DFT results

cadmium dolomite (MgCdC₂O₆) was studied in PBE, where its formation energy from the elements equals -1.73 eV/atom. CuAlO2 (space group I-42d) was studied in PBE (remark: doubtful: it includes the strain energy of another functional's geometry), where its formation energy from the elements equals -1.92 eV/atom. Within PBE, Fe2Co3Ni3 (space group P-4m2) (remark: doubtful: it includes the strain energy of another functional's geometry) is found to have a formation energy from the elements of -0.04 eV/atom. Ge₃Si (space group P3m1) was studied in LAK, where its formation energy from the elements equals 0.05 eV/atom.